TaSiCl8 in Pm / r2SCAN+rVV10 / mass density 3.06 g/cm3 / E_compound − E_competing phases 12 meV/atom / crystal binding energy relative to isolated atoms 3.92 eV per atom
PtSi2As2 in P21 / r2SCAN+rVV10 / mass density 7.29 g/cm3 / crystal binding energy relative to isolated atoms 4.71 eV per atom / density of states at the Fermi energy 0.142 per eV per atom
SrPd3Al2 in P6/mmm / r2SCAN / mass density 6.91 g/cm3 / E_compound − E_competing phases -26 meV/atom / crystal binding energy relative to isolated atoms 4.40 eV per atom / density of states at the Fermi energy 0.22 per eV per atom
Br1 I2 Pd1 in No. 9 / r2SCAN+rVV10 / mass density 5.99 g/cm3 / E_compound − E_competing phases 6 meV/atom / crystal binding energy relative to isolated atoms 2.47 eV per atom
Be1 Co1 Fe1 V1 in No. 166 / PBEsol / mass density 7.30 g/cm3 / density of states at the Fermi energy 0.09 per eV per atom
Bi1 I2 K1 Li4 in No. 160 / r2SCAN+rVV10 / mass density 3.60 g/cm3 / E_compound − E_competing phases 78 meV/atom / crystal binding energy relative to isolated atoms 2.60 eV per atom
Ba2 Bi2 Cd1 in No. 72 / PBE / mass density 6.56 g/cm3 / E_compound − E_competing phases 15 meV/atom / crystal binding energy relative to isolated atoms 2.69 eV per atom
C2 Ta3 in No. 166 / r2SCAN / mass density 14.81 g/cm3 / crystal binding energy relative to isolated atoms 8.53 eV per atom / density of states at the Fermi energy 0.245 per eV per atom
Ca1 O4 S1 in No. 63 / PBE / mass density 2.59 g/cm3 / E_compound − E_competing phases 20 meV/atom / crystal binding energy relative to isolated atoms 5.07 eV per atom [measured: density 2.96 g/cm³ (anhydrous), cohesive energy 2887.8 kJ/mol (298.15 K, enthalpy of atomisation at 298 K)]
Ca1 N4 P2 in No. 40 / r2SCAN / mass density 3.25 g/cm3 / crystal binding energy relative to isolated atoms 5.04 eV per atom
Mn2PbAs2 in I4/mmm / r2SCAN / mass density 7.18 g/cm3 / E_compound − E_competing phases 94 meV/atom / crystal binding energy relative to isolated atoms 3.27 eV per atom / density of states at the Fermi energy 0.20 per eV per atom
B2 Ti2 Zn1 in No. 65 / PBE / mass density 5.38 g/cm3 / E_compound − E_competing phases -6 meV/atom / crystal binding energy relative to isolated atoms 5.56 eV per atom / density of states at the Fermi energy 0.31 per eV per atom